Simulation summary

derived from AMSET without the carriers' screening of phonons (r2SCAN's bands fitted to HSE06's, with spin-orbit coupling), and from the phonons' Boltzmann equation (r2SCAN+rVV10) predicts that CsSb2S4 (space group P-1) has an n-type zT_max at 600 K with κ_lat extrapolated from 300 K of 0.303.
derived from AMSET without the carriers' screening of phonons (r2SCAN's bands fitted to HSE06's, with spin-orbit coupling), and from the phonons' Boltzmann equation (r2SCAN+rVV10) gives Si3As4 (space group P-43m) an n-type zT_max at 600 K with κ_lat extrapolated from 300 K of 0.332.
derived from AMSET without the carriers' screening of phonons (r2SCAN's bands fitted to HSE06's, with spin-orbit coupling), and from the phonons' Boltzmann equation (r2SCAN) gives AgMg2AlSe4 (space group I-42m) an n-type zT_max at 600 K with κ_lat extrapolated from 300 K of 0.167.
derived from AMSET without the carriers' screening of phonons (r2SCAN's bands fitted to HSE06's, with spin-orbit coupling), and from the phonons' Boltzmann equation (r2SCAN+rVV10) gives MgZn4S5 (space group I-4) (temperature: 300) an n-type zT_max at 600 K with κ_lat extrapolated from 300 K of 0.0217.
derived from AMSET without the carriers' screening of phonons (r2SCAN's bands fitted to HSE06's, with spin-orbit coupling), and from the phonons' Boltzmann equation (r2SCAN+rVV10) gives Zn2TeS (space group I-42d) (temperature: 300) an n-type zT_max at 600 K with κ_lat extrapolated from 300 K of 0.045.
derived from AMSET without the carriers' screening of phonons (r2SCAN's bands fitted to HSE06's, with spin-orbit coupling), and from the phonons' Boltzmann equation (r2SCAN) gives AgGaSeS (space group Cc) an n-type zT_max at 600 K with κ_lat extrapolated from 300 K of 0.54.
derived from AMSET without the carriers' screening of phonons (r2SCAN's bands fitted to HSE06's, with spin-orbit coupling), and from the phonons' Boltzmann equation (r2SCAN) predicts that chalcopyrite copper thiogallate has an n-type zT_max at 600 K with κ_lat extrapolated from 300 K of 0.070.
derived from AMSET without the carriers' screening of phonons (r2SCAN's bands fitted to HSE06's, with spin-orbit coupling), and from the phonons' Boltzmann equation (r2SCAN+rVV10) predicts that K2PtS2 (space group Immm) (temperature: 600, bands: hse06, carriers: electrons, doping: 19) has an n-type zT_max at 600 K with κ_lat extrapolated from 300 K of 0.308.
derived from AMSET without the carriers' screening of phonons (r2SCAN's bands fitted to HSE06's, with spin-orbit coupling), and from the phonons' Boltzmann equation (r2SCAN) predicts that BeZnSi2P4 (space group I-4) has an n-type zT_max at 600 K with κ_lat extrapolated from 300 K of 0.156.
derived from AMSET without the carriers' screening of phonons (r2SCAN's bands fitted to HSE06's, with spin-orbit coupling), and from the phonons' Boltzmann equation (r2SCAN) gives LiGaTeS (space group Pna21) (temperature: 600, bands: hse06, carriers: electrons, doping: 19) an n-type zT_max at 600 K with κ_lat extrapolated from 300 K of 0.209.
derived from AMSET without the carriers' screening of phonons (r2SCAN's bands fitted to HSE06's, with spin-orbit coupling), and from the phonons' Boltzmann equation (r2SCAN+rVV10) gives NaGaTe2 (space group I4/mcm) an n-type zT_max at 600 K with κ_lat extrapolated from 300 K of 0.363.
derived from AMSET without the carriers' screening of phonons (r2SCAN's bands fitted to HSE06's, with spin-orbit coupling), and from the phonons' Boltzmann equation (r2SCAN) gives Zn2Si2AsP3 (space group C2) an n-type zT_max at 600 K with κ_lat extrapolated from 300 K of 0.1911.
derived from AMSET without the carriers' screening of phonons (r2SCAN's bands fitted to HSE06's, with spin-orbit coupling), and from the phonons' Boltzmann equation (r2SCAN) predicts that MgCdSeS (space group P3m1) has an n-type zT_max at 600 K with κ_lat extrapolated from 300 K of 0.0438.
derived from AMSET without the carriers' screening of phonons (r2SCAN's bands fitted to HSE06's, with spin-orbit coupling), and from the phonons' Boltzmann equation (r2SCAN+rVV10) predicts that Sc2SeS2 (space group Immm) has an n-type zT_max at 600 K with κ_lat extrapolated from 300 K of 0.159.
derived from AMSET without the carriers' screening of phonons (r2SCAN's bands fitted to HSE06's, with spin-orbit coupling), and from the phonons' Boltzmann equation (r2SCAN+rVV10) predicts that ZnGaPS (space group R3m) (temperature: 300) has an n-type zT_max at 600 K with κ_lat extrapolated from 300 K of 0.086.
derived from AMSET without the carriers' screening of phonons (r2SCAN's bands fitted to HSE06's, with spin-orbit coupling), and from the phonons' Boltzmann equation (r2SCAN+rVV10) gives MgCd2Se3 (space group Cmc21) (temperature: 600, bands: hse06, carriers: electrons, doping: 19) an n-type zT_max at 600 K with κ_lat extrapolated from 300 K of 0.114.
derived from AMSET without the carriers' screening of phonons (r2SCAN's bands fitted to HSE06's, with spin-orbit coupling), and from the phonons' Boltzmann equation (r2SCAN+rVV10) gives indium(II) telluride (space group P63/mmc) an n-type zT_max at 600 K with κ_lat extrapolated from 300 K of 0.459.
derived from AMSET without the carriers' screening of phonons (r2SCAN's bands fitted to HSE06's, with spin-orbit coupling), and from the phonons' Boltzmann equation (r2SCAN+rVV10) predicts that YAgTe2 (space group P-421m) has an n-type zT_max at 600 K with κ_lat extrapolated from 300 K of 0.83.
derived from AMSET without the carriers' screening of phonons (r2SCAN's bands fitted to HSE06's, with spin-orbit coupling), and from the phonons' Boltzmann equation (r2SCAN+rVV10) gives Bi2AlSe4Br (space group C2/m) an n-type zT_max at 600 K with κ_lat extrapolated from 300 K of 0.447.
derived from AMSET without the carriers' screening of phonons (r2SCAN's bands fitted to HSE06's, with spin-orbit coupling), and from the phonons' Boltzmann equation (r2SCAN+rVV10) predicts that SbS2 (space group C2/m) has an n-type zT_max at 600 K with κ_lat extrapolated from 300 K of 0.401.
derived from AMSET without the carriers' screening of phonons (r2SCAN's bands fitted to HSE06's, with spin-orbit coupling), and from the phonons' Boltzmann equation (r2SCAN) gives CuGaSiSe4 (space group I-4) an n-type zT_max at 600 K with κ_lat extrapolated from 300 K of 0.13.
derived from AMSET without the carriers' screening of phonons (r2SCAN's bands fitted to HSE06's, with spin-orbit coupling), and from the phonons' Boltzmann equation (r2SCAN) gives Ag2CdSiTeS3 (space group Cm) an n-type zT_max at 600 K with κ_lat extrapolated from 300 K of 0.56.
derived from AMSET without the carriers' screening of phonons (r2SCAN's bands fitted to HSE06's, with spin-orbit coupling), and from the phonons' Boltzmann equation (r2SCAN+rVV10) predicts that Ru2SeS3 (space group P21) has an n-type zT_max at 600 K with κ_lat extrapolated from 300 K of 0.104.
derived from AMSET without the carriers' screening of phonons (r2SCAN's bands fitted to HSE06's, with spin-orbit coupling), and from the phonons' Boltzmann equation (r2SCAN) gives Sc4SeS5 (space group Cm) (temperature: 600, bands: hse06, carriers: electrons, doping: 19) an n-type zT_max at 600 K with κ_lat extrapolated from 300 K of 0.228.